Simulation summary

Nb4BTe5 (C2/m, No. 12) by DFT (r2SCAN) -> Te 5p orbital occupancy per atom 4.2, DOS-weighted average of E − EF over occupied Te 5p states -3.15 eV
Ca3Au4Sn (R-3m, No. 166) by DFT (r2SCAN) -> CIE 1976 lightness 85, CIELAB red-green coordinate a* -3, b* (CIELAB color) 4, chroma in the CIE L*a*b* colour space 4
CrPt12Cu3 (P4/mmm, No. 123) by DFT (r2SCAN) -> Cr-site μ_spin magnitude (incl. SOC) 3.06 μB
TiPd4Pt3 (Immm) by DFT (r2SCAN) -> Ti 3d orbital occupancy per atom 2.7, DOS-weighted average of E − EF over occupied Ti 3d states -2.99 eV, Pd 4d orbital occupancy per atom 9.3, DOS-weighted average of E − EF over occupied Pd 4d states -2.78 eV, Pt 5d orbital occupancy per atom 8.9, DOS-weighted average of E − EF over occupied Pt 5d states -3.52 eV
K2UTiTe4 (P2/m) by hybrid DFT (HSE06) -> computed Eg 0.71 eV
RbCaCuF6 (Imma, No. 74) by DFT (r2SCAN) -> convex hull distance ΔE_hull 19 meV atom⁻¹, cohesive energy 4.20 eV/atom, density ρ 3.68 g/cm³
YAlSi (I41md, No. 109) by DFT (r2SCAN) -> imaginary part of the interband dielectric function at 0.5 eV 72, imaginary part of the interband dielectric function at 0.75 eV 52, imaginary part of the interband dielectric function at 1 eV 41, imaginary part of the interband dielectric function at 1.25 eV 30, imaginary part of the interband dielectric function at 1.5 eV 25, imaginary part of the interband dielectric function at 2 eV 23
TlAgTeO3 (Iba2, No. 45) by r²SCAN+rVV10 -> in-plane electron effective mass 0.62 mₑ, electron DOS effective mass 1.7 mₑ, effective DOS Nc (T = 300 K) 5.6e+19 per cm³, energy of the next conduction band above the lowest one 0.12 eV, mh* 4.7 mₑ, effective mass of holes within the layers 3.3 mₑ
Ca3Au8Ge3 (C2/m, No. 12) by DFT (r2SCAN) -> Au 5d orbital occupancy per atom 9.7, DOS-weighted average of E − EF over occupied Au 5d states -4.77 eV, Ge 4s orbital occupancy per atom 1.7, DOS-weighted average of E − EF over occupied Ge 4s states -8.70 eV, Ge 4p orbital occupancy per atom 3.3, DOS-weighted average of E − EF over occupied Ge 4p states -3.60 eV
RbLuF4 (Cmcm, No. 63) by DFT (r2SCAN) -> r2SCAN band gap without spin-orbit coupling 6.18 eV
ScNi2Cu3 (P6/mmm, No. 191) by DFT (r2SCAN) -> interband ε2 averaged over 800–2500 nm 41
NbCu3 (Pmmn, No. 59) by DFT (r2SCAN) -> unscreened plasma frequency 3.25 eV, root mean square (RMS) electron velocity on the Fermi surface 4.27 ×10⁵ m/s, resistivity–mean free path product (ρλ) 20.6 ×10⁻¹⁶ Ω m², plasma frequency along the direction where it is lowest 2.49 eV, maximum plasma frequency 3.86 eV, best-axis ρλ 15.2 ×10⁻¹⁶ Ω m²